Computed values

With r2SCAN with HSE06 band edges, we obtain for Al incorporated on the Mg sublattice in norsethite BaMg(CO₃)₂ [R3̄c] (Δμ at the growth limit of lowest defect ΔHf) (remark: further charges may be stable) a formation energy with Fermi level in mid gap of 0.60 eV.
Calculations on GaRhF₆(101̄1) surface [R3̄] (terminated by a half-occupied layer of Ga over F) with r²SCAN yield an outer atoms move out from slab middle (Ga) of -0.51 Å.
Calculations on a H interstitial in Rb₂Cd(SeO₃)₂ [R3̄m] with DD-RSH-CAM yield a transition level above valence band (+1/-1) of 4.74 eV and a transition level below conduction band (+1/-1) of 2.76 eV.
With r2SCAN with HSE06 band edges, we obtain for a Nb-on-Ta antisite in Li₄TaNb₃O₁₂ [R3] (remark: further charges may be stable) a zero phonon line (electron capture at charge +3) of 4.03 eV, a relaxation energy (electron capture at charge +3) of 1.32 eV, a mean phonon energy (electron capture at charge +3) of 79 meV, a lower bound on the Huang Rhys factor (electron capture at charge +3) of 16.7, a classical barrier to nonradiative capture (electron capture at charge +3) of 1.38 eV and an emission peak if radiative (electron capture at charge +3) of 2.70 eV.
With r2SCAN+rVV10 with HSE06 band edges, we obtain for Ga incorporated on the Ge sublattice in GeSe₂ [Fdd2] (Wyckoff position 8a (0, 0, 0)) (remark: further charges may be stable) a zero phonon line (electron capture at charge 0) of 1.71 eV, a relaxation energy (electron capture at charge 0) of 0.32 eV, a mean phonon energy (electron capture at charge 0) of 24 meV, a classical barrier to nonradiative capture (electron capture at charge 0) of 1.54 eV, an emission peak if radiative (electron capture at charge 0) of 1.40 eV and an emission width at 300 K (electron capture at charge 0) of 0.31 eV.
With r2SCAN with HSE06 band edges, we obtain for Mg incorporated on the Sc sublattice in Ba₃Sc₄O₉ [R3̄m] (6c site (0, 0, 0.28)) a transition level above valence band (0/-1) of 0.77 eV and a transition level below conduction band (0/-1) of 4.18 eV.
Calculations on a neutral vacancy on the O sublattice in Na₂Th(PO₄)₂ [C2/c] (Wyckoff site 8f, x = 0.21, y = 0.37, z = 0.25, O-rich chemical potential) with r²SCAN yield a unrelaxed formation energy of 5.20 eV and a change of net moment of 0.0 μB.
Calculations on Co incorporated on the Zn sublattice in wurtzite ZnTe [P6₃mc] with HSE yield a transition level above valence band (0/-1) of 1.54 eV and a transition level below conduction band (0/-1) of 0.81 eV.
Calculations on C on O's site in RbYO2 [R-3m] with r2SCAN with HSE06 band edges (remark: further charges may be stable) yield a zero phonon line (electron capture at charge +1) of 3.06 eV, a relaxation energy (electron capture at charge +1) of 0.82 eV, a mean phonon energy (electron capture at charge +1) of 47 meV, a lower bound on the Huang Rhys factor (electron capture at charge +1) of 17.6, a classical barrier to nonradiative capture (electron capture at charge +1) of 1.53 eV and an emission peak if radiative (electron capture at charge +1) of 2.24 eV.
Calculations on La incorporated on the Hg sublattice in MgHgZn₂S₄ [I4̄2m] with DD-RSH-CAM (remark: further charges may be stable) yield a transition level above valence band (+1/-1) of 3.20 eV and a transition level below conduction band (+1/-1) of 0.10 eV.
Calculations on a Sn self-interstitial in HfSnO₄ [Cmmm] with HSE (remark: further charges may be stable) yield a transition level above valence band (+4/+2) of 2.87 eV, a transition level below conduction band (+4/+2) of 1.25 eV, a transition level above valence band (+2/0) of 3.75 eV and a transition level below conduction band (+2/0) of 0.37 eV.
With r²SCAN, we obtain for dilute B incorporated on the Si sublattice in YNi₂Si [Pnma] (remark: with a chemical potential of -1.57 eV for the replaced atom) a heat of solution from its element of 0.03 eV.
With DD-RSH-CAM, we obtain for Sb incorporated on the Ge sublattice in NbRhGe [F4̄3m] (remark: further charges may be stable) a transition level above valence band (+1/0) of 1.06 eV and a transition level below conduction band (+1/0) of 0.00 eV.
With r²SCAN, we obtain for the (100) surface of B2 RhAl [Pm-3m] (ending in half a plane of Rh over Al) a tensile surface stress averaged over directions of 2.8 N/m.
With r²SCAN, we obtain for La and W on each other's sites in La2W2O9 [P-1] (charge: 0) an energy to exchange two nearby atoms of 4.53 eV.
Calculations on SrAgAl₆(001) surface [P4/mmm] (terminated by Al over 2 Al) with r²SCAN yield a work function of 4.29 eV.
With r2SCAN+U, we obtain for the (11-20) surface of rhombohedral BiFeO3 [R3c] (ending in O over O and O) a moment within spheres of topmost atoms (Fe) of 3.73 μB.
Calculations on a defect pair of a vacancy on the Si sublattice and F incorporated on the O sublattice in HfSiO₄ [I4₁/amd] with HSE (remark: F_O–v_Si can rearrange into a lower defect) yield a net spin moment (charge -3) of 0 μB.
Calculations on Mg incorporated on the Al sublattice in 4H-AlN (Wyckoff position 2a (0, 0, 0)) with r2SCAN with HSE06 band edges (remark: further charges may be stable) yield a unpaired electrons (charge 0) of 1 and a unpaired electrons (charge -1) of 0.00.
Calculations on a vacancy on the Ga sublattice in In₁₂Ga₄Ir₂O₁₅ [Pnn2] (4c site (0.22, 0.75, 0.49), most favorable growth conditions for this defect) with r2SCAN with HSE06 band edges (remark: further charges may be stable; By its imaginary polar vibration the perfect crystal would distort at 0 K, and these numbers are for the undistorted form) yield a formation energy with Fermi level in mid gap of 3.37 eV.
Calculations on a self-trapped hole in Nb2P4O15 [P21] with r²SCAN yield a trapping energy of 1.08 eV, a level above valence band of 2.75 eV and a distortion energy of 1.67 eV.
Calculations on the (210) surface of In3AlSb4 [P-43m] (ending in half a plane of In over Sb) with r2SCAN+rVV10 yield a filled surface states above valence top of 0.35 eV and a tensile surface stress averaged over directions of 0.9 N/m.
With r²SCAN, we obtain for LaZnAsO(101̄1) surface [R3̄m] (terminated by Zn over As and O, from the bulk band edges) an ionization energy of 3.92 eV.
With r2SCAN+rVV10, we obtain for RbPaH₂Cl₈ [P1̄] an energy above hull of 9 meV/atom, a cohesive energy of 3.63 eV/atom, a density of 3.22 g/cm³ and a formation energy with spin-orbit coupling of -1.731 eV/atom.
Calculations on a random alloy of CaSnₓZr₁₋ₓO₃ (x = 0.75) [Pnma] with r²SCAN yield a volume of 12.5 Å³ per atom.
Calculations on SrGa₃(BO₃)₄(011̄2) surface [R32] (terminated by GaB over 2 O) with r²SCAN yield an outer atoms move out from slab middle (B) of 0.11 Å and an outer atoms move out from slab middle (Ga) of -0.28 Å.
Calculations on a Ga-on-Ca antisite in CaGa₂S₄ [Fddd] (Wyckoff position 8a (0.12, 0.12, 0.12)) with DD-RSH-CAM yield a transition level above valence band (+1/0) of 1.87 eV, a transition level below conduction band (+1/0) of 2.82 eV, a transition level above valence band (0/-1) of 1.92 eV and a transition level below conduction band (0/-1) of 2.77 eV.
With r²SCAN, we obtain for BaPtGe₃(101) surface [I4mm] (terminated by a half-occupied layer of Ba over Ge and Pt) a work function of 2.61 eV.
With r²SCAN, we obtain for Pb₂ZrTiO₆(110) surface [P4mm] (terminated by Pb₂O₂ over ZrTiO₄, from the bulk band edges) an ionization energy of 5.11 eV.
With r²SCAN, we obtain for the (010) surface of Y4N2Te2Se [C2/m] (ending in Y4N2Te2Se over Y4N2Te2Se) an outer atoms move out from slab middle (Te) of -0.15 Å, an outer atoms move out from slab middle (N) of -0.12 Å and an outer atoms move out from slab middle (Se) of 0.17 Å.
Calculations on beta-Ca₃Al₂N₄(110) surface (terminated by Ca over N, from the bulk band edges) with HSE yield an ionization energy of 3.61 eV.
With HSE, we obtain for Laᵢ diffusion in GaAs (+3 charge state) a migration barrier (in all three dimensions) of 1.35 eV.